When SiFI2 adsorbed on C54-TiSi2(111) with Si termination is calculated with rev-vdW-DF2, the shortest bond from adsorbate Si to surface Ti is 2.56 Å, the shortest bond from adsorbate Si to surface Si is 2.79 Å, the shortest bond from adsorbate I to surface Si is 2.99 Å, the F-Si bond length within the adsorbate is 1.63 Å and the longest Si-I bond length within the adsorbate is 2.64 Å.